Crystal; Symmetry; Theory; CsO4Br–CsO4I mixing energy (I41/amd endmembers as reference) [meV per atom]
BrCs2IO8; No. 119; HSE06 hybrid DFT; 0.984